Computed values

Crystal & Space group & System & Functional & Remark & Formation energy [eV/atom] & measured \\
\hline
CoAgCu & No. 11 & - & MACE-MPA-0 (machine-learned potential) & - & 0.27 & - \\
NbN & No. 109 & - & PBE & doubtful: it includes the strain energy of another functional's geometry & -1.14 & NbN (phase not stated): formation enthalpy -236.4 kJ/mol, or -1.225 eV/atom (298.15 K) \\
YGaO$_{3}$ & No. 167 & - & SevenNet-l3i5 (machine-learned potential) & - & -2.63 & - \\
ordered Ga$_{0.5}$Al$_{0.5}$Sb$_{0.5}$As$_{0.5}$ & No. 6 & - & LDA & - & -0.23 & - \\
Fe5Co4Ni & P4/mmm & - & r²SCAN & doubtful: it includes the strain energy of another functional's geometry & -0.16 & - \\
InGaSb2 & Pmn21 & - & PBEsol & - & -0.07 & - \\
Sn2Si3Ge5 & C2 & - & PET-MAD-S 1.6 (machine-learned potential) & - & 0.04 & - \\
Al$_{3}$In$_{2}$GaSe$_{6}$ & - & sheet & PBE & - & -0.65 & - \\